DFT results

Calculations on PbMn3V4O12 in Im-3, cubic with LDA yield a net magnetic moment of 0.92 μB/atom.
Calculations on CsNiCl3 in P6_3/mmc, hexagonal with HSEsol yield a net magnetic moment of 0.40 μB/atom.
With PBE+U, we obtain for CsCrAs2O7 in P-1, triclinic a net magnetic moment of 0.27 μB/atom.
Calculations on FeCo2 in I4/mmm with PBE yield a net magnetic moment of 1.90 μB/atom.
Calculations on TiNbI6 in Fm-3m, cubic (P = 1 GPa) with PBEsol yield a net magnetic moment of 0.03 μB/atom.
Calculations on MoReSe4 in P-6m2, hexagonal with LDA yield a net magnetic moment of 0.04 μB/atom.
Calculations on Hf3CrC2N2 in P4mm, tetragonal ((001)-plane biaxial strain: -1%) with PBE yield a net magnetic moment of 0.34 μB/atom.
Calculations on B2 GdAg with r2SCAN yield a net magnetic moment of 3.81 μB/atom.
Calculations on CaFe2PAs in P3m1 (at 4 GPa) with PBE yield a net magnetic moment of 0.01 μB/atom.
With LDA, we obtain for ordered FeS0.25Te0.75 in Amm2, orthorhombic a net magnetic moment of 0.97 μB/atom.
With PBE, we obtain for Mn3PtZn4 in Cmmm, orthorhombic (AFM, alternating (100) planes) a net magnetic moment of 0.00 μB/atom.
With PW91, we obtain for a nanosheet of VHfS2Se2 (uniaxially strained by -1% along a shortest lattice vector) a net magnetic moment of 0.18 μB/atom.